DFT results

Compound & Symmetry & Case & Functional & Remark & Result \\
\hline
orthorhombic BeCdSe₂ & No. 31 & (100) surface, 9.7 Å slab & HISS & - & CBM depth below vacuum 3.3 eV \\
cubic potassium tantalum oxide & - & Rh_Ta center, 1/8 substitution & vdW-DF-cx & - & net spin magnetic moment per cell 2 μB; largest atomic spin magnetic moment 0.861 μB \\
NbV2W3Mo6 & Cmmm & - & PET-OMAD-S (machine-learned potential) & - & lowest optical-branch frequency at the BZ center (negative for an imaginary mode) 101.9 cm⁻¹ \\
CoSn4 & Ccce & (010) surface, 17.2 Å film & GGA-PBEsol & - & vacuum work function 4.3 eV \\
Yb3Pt4 & R-3 & - & r2SCAN meta-GGA & doubtful & DOS within ~0.4 eV of E_F 6.545 states/eV per atom \\
Mn2Pt5Zn & Pbam & - & GGA-PBEsol & - & E_form -0.4 eV/atom \\
tetragonal ZrTiCu₂Si₄ & No. 99 & Si_Cu⁰ center, 32-atom cell, chemical potentials of the pure elements & r2SCAN+SOC & doubtful: it includes the strain energy of another functional's geometry & ΔE_f 0.1 eV \\
trigonal TiPtSTe₃ & No. 156 & N_S center, 1/4 substitution & MS-B86bl & doubtful: it includes the strain energy of another functional's geometry & substitution energy 1.0 eV \\
hexagonal MgTa₃B₈ & No. 191 & - & optB88-vdW & - & DOS within ~0.4 eV of E_F 0.242 states/eV per atom \\
TbB2 & P6/mmm & - & GGA-PBEsol & - & E_form -0.7 eV/atom \\
monoclinic Ca₈Mg₂Rh & No. 12 & (001) surface, 20.1 Å slab & GGA-PBEsol & - & vacuum work function 2.9 eV \\
orthorhombic WMo₂VTe₈ & No. 25 & I_Te center (site 3 of 4), 1/16 substitution & rVV10 & - & DOS within ~0.4 eV of E_F 0.302 states/eV per atom; electron spin polarization in an energy window around E_F -9.99 %; net spin magnetic moment per cell 0.615 μB; largest atomic spin magnetic moment 0.524 μB \\